Simulation summary

crystal, case, functional, calculated width of the largest electronic gap close to EF [eV], calculated E_gap (HOMO-LUMO) [eV], observed
zinc-blende AlAs, "Sn(As), 1 in 16", AM05, 0.985, 0.000, "undoped AlAs (zinc blende, F-43m): band gap 2.2 eV (300 K)"